Relaxed structures from a DFT study of Nb on Hf's site near the interface of amorphous HfO2 on amorphous InGaZn4O7

They can include metastable forms and reference structures, such as a clean host or a free molecule. Learned potentials proposed many of the starting structures, and made any amorphous part.

A periodic cell (Ga11Hf39In11NbO157Zn44, net moment 1 μB), relaxed in HSE06:
263
Lattice="11 0 0 0 11 0 0 0 26.5684" pbc="T T T"
O 4.356 8.578 0.141
O 2.932 6.451 0.635
O 10.953 7.121 0.555
In 1.453 2.525 0.845
O 9.694 9.477 0.933
O 6.686 8.911 1.042
Zn 0.102 10.816 1.048
Zn 7.314 7.065 1.155
O 6.138 5.5 1.253
O 1.866 9.987 1.273
O 1.234 4.478 1.445
Zn 2.821 8.347 1.448
Zn 5.903 1.759 1.498
O 5.131 10.971 1.548
In 7.963 10.382 1.751
O 10.831 1.581 2.013
Zn 4.402 5.99 1.973
Zn 3.272 0.059 2.145
Zn 10.146 7.862 2.218
O 7.791 1.369 2.325
O 2.589 1.856 2.47
O 5.312 3.241 2.525
Zn 5.463 9.114 2.638
O 8.836 4.086 2.682
Zn 6.858 4.347 2.69
Ga 9.263 2.333 2.787
O 8.405 7.209 2.792
O 4.147 7.767 2.873
Zn 1.435 5.159 3.201
O 3.423 5.389 3.601
Zn 0.948 1.845 3.721
O 0.083 6.497 3.655
O 6.992 9.918 3.67
In 3.7 3.204 3.752
O 10.223 9.16 3.938
O 3.95 10.538 3.99
In 8.99 5.682 4.131
Zn 5.727 0.24 4.432
O 1.683 3.528 4.424
O 9.94 1.861 4.512
O 7.03 4.873 4.599
Ga 3.553 7.003 4.633
O 2.144 8.348 4.574
Zn 8.216 8.731 4.602
Ga 0.367 7.932 4.786
Zn 10.149 10.932 4.761
O 4.998 2.078 5.033
O 1.254 0.296 5.097
Ga 2.708 10.013 5.18
Zn 6.364 3.359 5.525
O 8.24 7.16 5.699
O 5.021 7.393 5.675
Zn 1.022 4.682 5.909
O 10.018 4.95 5.853
Zn 9.555 3.051 6.116
Zn 6.478 6.138 6.08
O 8.86 10.354 6.105
O 2.382 6.093 6.233
O 5.974 10.85 6.412
O 0.062 7.911 6.589
Ga 1.17 1.347 6.655
O 7.758 2.399 6.731
Zn 4.659 1.34 6.791
Zn 5.329 8.966 6.767
Ga 7.668 0.493 6.937
O 0.455 2.996 6.933
O 5.348 4.516 6.902
O 3.267 9.476 6.889
In 9.439 6.542 7.337
O 2.837 1.107 7.39
Zn 10.188 9.554 7.383
Zn 3.684 5.293 7.487
Zn 1.984 7.673 7.549
O 0.062 0.314 7.707
O 7.629 5.51 8.022
O 6.327 8.339 8.375
O 5.215 2.035 8.534
In 6.567 3.667 8.453
Ga 2.658 10.46 8.476
O 7.7 0.258 8.749
Zn 0.626 3.881 8.735
O 10.671 5.57 8.743
O 9.377 8.381 8.759
O 1.435 9.104 8.837
O 2.597 4.156 8.887
O 3.468 6.909 8.852
Zn 3.3 2.367 9.238
Ga 0.238 0.922 9.45
Zn 4.629 8.353 9.479
Zn 5.76 0.508 9.571
In 6.731 6.459 9.63
O 4.19 10.253 9.602
O 2.043 0.784 9.82
In 7.698 9.335 9.815
O 10.698 2.589 9.856
O 5.336 4.907 10.057
In 10.908 8.923 10.272
Zn 8.242 1.372 10.417
In 3.3 5.516 10.433
O 10.127 10.857 10.392
O 7.343 3.137 10.452
Ga 10.259 5.927 10.467
O 8.418 6.128 10.909
O 6.054 7.996 10.885
O 4.007 2.131 11.089
O 0.519 7.129 11.074
O 6.903 10.98 11.086
Zn 5.536 3.351 11.385
In 3.37 0.024 11.524
O 8.925 8.859 11.511
Zn 8.409 4.284 11.669
O 10.404 4.577 11.726
Zn 10.76 2.651 11.817
O 1.642 9.866 11.946
O 2.317 4.617 12.069
O 3.72 6.919 12.094
Zn 2.076 8.007 12.114
Zn 9.43 10.62 12.234
O 9.062 1.599 12.259
Zn 2.673 2.681 12.481
Zn 8.303 7.369 12.566
Ga 5.18 7.959 12.593
O 4.725 9.761 12.612
Zn 6.396 10.777 12.935
Zn 0.661 5.453 12.994
O 0.948 1.942 13.127
O 5.141 4.016 13.209
O 3.693 0.982 13.477
O 6.542 7.015 13.464
O 8.202 4.095 13.629
Zn 3.528 5.174 13.555
Zn 1.073 10.932 13.65
O 1.412 7.17 13.724
O 6.483 1.617 13.761
Ga 8.215 2.244 13.797
O 10.236 9.985 13.864
O 9.531 6.675 13.952
Zn 6.489 5.057 14.099
Zn 10.769 8.134 14.283
O 7.203 9.6 14.317
O 2.884 3.236 14.485
O 0.068 4.307 14.551
Zn 4.101 10.296 14.592
Hf 4.773 2.261 14.687
O 4.57 8.255 14.749
O 2.198 9.777 14.892
O 9.187 1.434 15.099
Nb 1.122 2.776 15.217
Hf 9.363 5.219 15.346
Hf 2.595 7.772 15.348
O 3.182 5.837 15.363
Hf 8.785 10.354 15.379
O 1.146 0.961 15.508
Hf 6.568 7.865 15.522
O 7.353 5.937 15.683
O 4.819 0.698 16.022
O 5.229 3.83 15.999
O 0.681 7.878 16.119
O 8.512 8.399 16.186
O 8.243 3.812 16.316
O 10.39 10.038 16.542
O 7.639 0.426 16.701
O 10.777 2.878 16.701
O 2.141 3.361 16.834
Hf 1.413 10.315 16.874
O 5.343 6.486 17.039
O 5.911 9.055 17.05
Hf 3.577 4.799 17.051
Hf 8.873 2.091 17.181
O 9.914 6.02 17.167
O 2.94 8.78 17.153
Hf 6.681 4.699 17.428
Hf 10.175 8.113 17.416
Hf 5.866 0.026 17.673
O 1.919 0.794 18.055
Hf 4.478 7.92 18.189
O 10.104 0.971 18.364
Hf 0.84 2.392 18.436
O 7.315 2.826 18.393
O 3.03 6.261 18.39
O 4.916 4.216 18.503
O 0.486 9.36 18.573
O 7.714 5.807 18.8
O 9.917 3.469 19.046
O 8.89 8.647 19.009
O 4.669 9.876 18.959
O 7.354 0.126 19.161
O 5.06 1.464 19.196
Hf 9.66 5.429 19.195
O 2.176 3.843 19.302
O 0.3 6.869 19.342
Hf 9.277 10.658 19.641
O 5.665 7.492 19.859
Hf 4.054 3.195 20.03
Hf 1.87 5.703 20.15
Hf 7.068 1.96 20.251
Hf 7.665 7.792 20.373
Hf 1.047 8.805 20.376
O 0.686 1.948 20.475
O 2.388 10.305 20.603
Hf 4.348 10.963 20.566
O 2.737 7.609 20.691
O 8.913 1.262 20.817
O 10.876 4.812 20.846
O 8.937 6.438 20.982
O 5.698 3.282 21.122
O 10.835 10.349 21.054
O 3.319 1.635 21.186
O 3.561 4.979 21.188
Hf 10.101 2.834 21.381
O 8.329 9.588 21.373
O 6.116 0.575 21.515
O 8.094 3.462 21.51
Hf 4.691 7.443 21.684
Hf 1.574 0.726 21.851
O 4.716 9.477 21.935
O 10.937 7.992 22.08
O 6.704 8.034 22.223
O 1.428 5.949 22.346
Hf 10.215 5.918 22.525
O 5.781 5.903 22.573
Hf 6.585 4.15 22.739
Hf 6.59 10.096 22.8
O 10.816 1.216 22.89
Hf 9.912 9.934 22.918
O 1.745 3.24 22.961
O 10.293 3.891 23.148
Hf 2.973 4.66 23.149
O 1.526 9.76 23.053
O 3.592 7.275 23.37
Hf 1.549 7.726 23.447
O 8.338 5.58 23.511
O 8.286 0.063 23.556
O 4.627 3.494 23.616
O 2.365 0.986 23.813
O 8.81 8.403 23.856
Hf 7.131 7.125 24.151
O 5.786 0.555 24.274
Hf 0.531 2.457 24.462
O 10.968 6.776 24.486
O 7.224 3.422 24.557
O 6.043 8.893 24.556
Hf 4.095 1.898 24.837
Zn 9.15 4.082 24.793
O 10.758 9.755 24.832
Hf 7.685 1.396 24.936
O 2.467 5.666 24.855
O 9.504 2.091 25.129
Hf 1.853 10.445 25.081
O 5.61 6.087 25.213
O 2.166 8.41 25.256
Hf 3.9 7.133 25.47
O 2.507 2.899 25.635
O 0.022 4.1 25.668
Hf 9.853 8.15 25.699
O 3.7 0.045 25.763
O 0.808 0.941 26.044
O 8.178 7.072 25.95
Zn 5.91 4.381 26.154
Hf 5.529 10.121 26.171
O 5.433 2.505 26.26
O 7.343 0.198 26.436
Hf 1.082 5.65 26.388

A periodic cell (Ga11Hf40In11O157Zn44), relaxed in r2SCAN:
263
Lattice="11 0 0 0 11 0 0 0 26.5684" pbc="T T T"
O 4.349 8.585 0.196
O 10.961 7.128 0.574
O 2.933 6.456 0.673
In 1.43 2.523 0.844
O 9.7 9.48 0.925
O 6.699 8.907 1.043
Zn 0.118 10.798 1.048
Zn 7.318 7.063 1.154
O 6.152 5.492 1.264
O 1.843 9.961 1.409
Zn 5.901 1.757 1.506
O 1.226 4.478 1.474
Zn 2.807 8.332 1.489
O 5.141 10.967 1.581
In 7.974 10.386 1.759
O 10.818 1.564 2.03
Zn 4.415 5.979 1.975
Zn 3.279 0.047 2.156
Zn 10.15 7.878 2.209
O 7.771 1.37 2.381
O 2.587 1.848 2.477
O 5.324 3.244 2.538
Zn 5.474 9.1 2.626
O 8.847 4.086 2.692
Zn 6.873 4.345 2.691
Ga 9.261 2.328 2.81
O 8.41 7.223 2.792
O 4.176 7.751 2.903
Zn 1.443 5.162 3.22
O 3.426 5.383 3.612
Zn 0.952 1.833 3.715
O 0.09 6.497 3.66
O 6.996 9.911 3.68
In 3.698 3.197 3.752
O 10.222 9.169 3.935
O 3.964 10.55 4.006
In 8.998 5.696 4.131
Zn 5.747 0.246 4.406
O 1.681 3.514 4.445
O 9.946 1.86 4.541
O 7.034 4.88 4.609
Ga 3.567 7.002 4.641
O 2.156 8.35 4.572
Zn 8.214 8.752 4.63
Ga 0.375 7.945 4.777
Zn 10.156 10.93 4.77
O 5.012 2.061 5.031
O 1.254 0.291 5.094
Ga 2.716 10.018 5.18
Zn 6.362 3.356 5.496
O 8.241 7.173 5.7
O 5.02 7.374 5.718
Zn 1.02 4.697 5.915
O 10.019 4.955 5.86
Zn 9.552 3.062 6.128
Zn 6.492 6.135 6.108
O 8.867 10.339 6.113
O 2.377 6.099 6.233
O 5.984 10.844 6.399
Ga 1.168 1.368 6.638
O 0.073 7.922 6.581
O 7.755 2.405 6.721
Zn 4.666 1.317 6.782
Zn 5.337 8.972 6.765
Ga 7.676 0.489 6.936
O 0.455 3.016 6.929
O 5.33 4.495 6.876
O 3.28 9.479 6.888
In 9.442 6.572 7.343
O 2.838 1.123 7.374
Zn 10.232 9.563 7.415
Zn 3.693 5.306 7.473
Zn 1.984 7.684 7.546
O 0.03 0.354 7.68
O 7.604 5.525 7.982
In 6.551 3.67 8.443
O 6.336 8.351 8.358
O 5.211 2.025 8.516
Ga 2.656 10.475 8.464
O 7.694 0.278 8.746
Zn 0.635 3.893 8.732
O 10.678 5.575 8.721
O 3.474 6.932 8.823
O 9.392 8.382 8.761
O 1.394 9.141 8.783
O 2.6 4.166 8.856
Zn 3.297 2.382 9.231
Ga 0.217 0.944 9.433
Zn 4.638 8.367 9.486
Zn 5.741 0.542 9.62
In 6.735 6.472 9.626
O 4.181 10.26 9.588
O 2.027 0.802 9.803
O 10.664 2.615 9.819
In 7.713 9.35 9.816
O 5.333 4.907 10.01
In 10.951 8.957 10.335
Zn 8.254 1.377 10.405
O 7.355 3.148 10.42
In 3.287 5.536 10.421
O 10.089 10.88 10.363
Ga 10.272 5.94 10.454
O 8.427 6.14 10.889
O 6.066 8.011 10.878
O 0.569 7.11 11.034
O 4.04 2.126 11.055
O 6.9 10.989 11.086
Zn 5.558 3.362 11.375
In 3.33 0.017 11.527
O 8.948 8.87 11.512
Zn 8.414 4.295 11.669
O 10.409 4.579 11.699
Zn 10.774 2.659 11.789
O 1.579 9.825 11.874
O 2.317 4.601 12.03
O 3.724 6.927 12.049
Zn 2.096 8.002 12.139
O 9.064 1.616 12.237
Zn 9.43 10.65 12.241
Zn 2.693 2.661 12.464
Zn 8.3 7.396 12.573
Ga 5.175 7.952 12.614
O 4.715 9.75 12.565
Zn 6.378 10.775 12.938
O 0.969 1.887 13.03
Zn 0.671 5.444 12.983
O 5.183 4.034 13.162
O 6.555 7.003 13.441
O 3.703 0.951 13.452
O 8.208 4.101 13.61
Zn 3.522 5.105 13.561
O 6.488 1.619 13.728
O 1.403 7.148 13.715
Zn 1.051 10.929 13.681
Ga 8.22 2.251 13.793
O 10.225 9.969 13.849
O 9.5 6.705 13.954
Zn 6.496 5.06 14.095
Zn 10.77 8.127 14.282
O 7.191 9.591 14.289
O 2.965 3.25 14.412
O 0.039 4.393 14.523
Zn 4.101 10.282 14.577
Hf 4.775 2.261 14.68
O 4.581 8.236 14.703
O 2.22 9.7 14.799
O 9.217 1.435 15.076
Hf 1.104 2.765 15.185
Hf 9.377 5.226 15.343
O 3.204 5.826 15.34
Hf 2.591 7.753 15.351
Hf 8.77 10.351 15.363
O 1.136 0.826 15.499
Hf 6.554 7.846 15.527
O 7.338 5.931 15.675
O 4.799 0.688 16.008
O 5.253 3.821 15.986
O 0.673 7.88 16.122
O 8.484 8.397 16.189
O 8.239 3.809 16.302
O 10.354 10.028 16.544
O 7.618 0.439 16.665
O 10.745 2.892 16.753
Hf 1.396 10.324 16.843
O 2.188 3.346 16.886
Hf 3.576 4.774 17.027
O 5.354 6.51 17.034
O 5.891 9.065 17.032
O 2.941 8.783 17.138
Hf 8.875 2.092 17.174
O 9.906 6.019 17.182
Hf 6.686 4.7 17.426
Hf 10.151 8.118 17.415
Hf 5.858 0.026 17.659
O 1.911 0.77 18.075
Hf 4.461 7.915 18.191
O 10.098 0.973 18.373
Hf 0.854 2.387 18.425
O 7.317 2.835 18.4
O 3.016 6.244 18.373
O 4.918 4.22 18.501
O 0.426 9.386 18.594
O 7.706 5.812 18.816
O 8.859 8.638 19.009
O 4.673 9.869 18.962
O 7.363 0.127 19.143
O 9.897 3.47 19.116
O 5.056 1.465 19.194
Hf 9.659 5.434 19.206
O 2.158 3.828 19.376
O 0.303 6.882 19.359
Hf 9.29 10.648 19.629
O 5.655 7.473 19.861
Hf 4.057 3.195 20.025
Hf 7.071 1.953 20.247
Hf 1.875 5.703 20.15
Hf 7.65 7.779 20.372
Hf 1.036 8.798 20.371
O 0.678 1.931 20.485
O 2.38 10.305 20.578
Hf 4.34 10.957 20.562
O 2.748 7.618 20.672
O 8.913 1.248 20.829
O 10.886 4.829 20.867
O 8.933 6.438 21
O 5.693 3.272 21.133
O 10.833 10.344 21.07
O 3.318 1.636 21.195
O 3.594 5.027 21.197
Hf 10.096 2.843 21.358
O 8.316 9.585 21.385
O 6.115 0.565 21.518
O 8.091 3.461 21.52
Hf 4.675 7.419 21.68
Hf 1.575 0.716 21.838
O 4.7 9.466 21.933
O 10.928 8.001 22.106
O 6.69 8.025 22.234
O 1.439 5.964 22.364
Hf 10.223 5.919 22.534
O 5.786 5.894 22.605
Hf 6.585 4.136 22.746
Hf 6.568 10.086 22.802
O 10.822 1.182 22.92
Hf 9.878 9.956 22.909
O 1.758 3.27 22.977
O 1.605 9.753 23.045
O 10.3 3.874 23.158
Hf 2.995 4.687 23.158
O 3.594 7.271 23.387
O 8.349 5.575 23.53
Hf 1.548 7.736 23.462
O 8.261 0.076 23.565
O 4.633 3.486 23.631
O 2.373 1.008 23.813
O 8.781 8.414 23.875
Hf 7.12 7.112 24.152
O 5.763 0.54 24.296
Hf 0.534 2.461 24.45
O 10.97 6.766 24.512
O 7.218 3.433 24.582
O 5.999 8.869 24.582
Hf 4.087 1.899 24.845
Zn 9.155 4.087 24.802
O 10.772 9.738 24.803
O 2.485 5.662 24.889
Hf 7.675 1.406 24.951
Hf 1.852 10.448 25.05
O 9.499 2.087 25.145
O 5.606 6.083 25.244
O 2.168 8.419 25.285
Hf 3.908 7.149 25.491
O 2.507 2.9 25.654
O 0.023 4.092 25.692
Hf 9.85 8.143 25.692
O 3.678 0.042 25.801
O 8.18 7.055 25.96
O 0.805 0.919 26.056
Zn 5.917 4.372 26.148
Hf 5.517 10.122 26.174
O 5.437 2.499 26.28
Hf 1.084 5.651 26.403
O 7.331 0.212 26.461
